DFT results

PET-OMat-S (machine-learned potential) predicts that a (0 1 0)-oriented GeN4SiSn surface [#11] (film thickness 7.8 Å) has a specific surface energy of 1.71 J/m². rSCAN predicts that Ti3N2 (titanium nitride) [#167] has a N(E) within ~0.4 eV of E_F of 0.484 states/eV per atom. SevenNet-0 (machine-learned potential) gives a neutral tin vacancy defect (Vac_Sn) in GeS4Sn [#156] (pure-element reservoirs, 24-atom supercell) (remark: doubtful: it includes the strain energy of another functional's geometry) an energy of formation of 2.77 eV. PBEsol predicts that intermetallic MgAl5 [#12] has a N(E) within ~0.2 eV of E_F of 0.370 states/eV per atom. r²SCAN+D3(BJ)-ATM predicts that AsGa6PSb4 [#8] (remark: doubtful: it includes the strain energy of another functional's geometry) has an E_f of -0.28 eV per atom. PBE gives a (1 0 0)-oriented rutile GeO2 surface [#136] (film thickness 4.5 Å) a valence band maximum below the vacuum level of 8.58 eV. SCAN gives KNa3O6Te2 [#147] an effective mass of electrons of 1.48 m_e. rev-vdW-DF2 gives the (10-10) face of TiSe (titanium selenide) [#194] (film thickness 8.7 Å) (remark: doubtful: it includes the strain energy of another functional's geometry) a specific surface energy of 1.18 J/m². PBEsol gives a (0 1 0)-oriented intermetallic WMn surface [#65] (film thickness 12.8 Å) a specific surface energy of 3.16 J/m². RPBE gives a (1 1 1)-oriented antifluorite Mg2Sn surface [#225] (film thickness 15.6 Å) a theoretical electronic band gap of 0.21 eV. In the lab, bulk Mg2Sn (antifluorite, Fm-3m) shows a band gap of 0.21 eV (298 K). r²SCAN predicts that Fe3Ni5B4 (iron nickel boride) [#6] (remark: doubtful: it includes the strain energy of another functional's geometry) has a Ni2B–Fe2B mixing energy (I4/mcm endmembers as reference) of 46.2 meV atom⁻¹. r²SCAN gives zincblende CTa a N(E) within ~0.2 eV of E_F of 0.320 states/eV per atom and an average v_F of 7.598 10⁵ m/s.